- the reactant complex of the gas-phase protolysis WBr5 + (CH3)2NNH2 → W(CH3N(CH3)NH)Br4 + HBr, doublet: ωB97X-D3(BJ) H-Br bond distance (bond that forms during the reaction) 2.94 Å, Mayer bond order (MBO) of the H–Br bond created during the reaction 0.00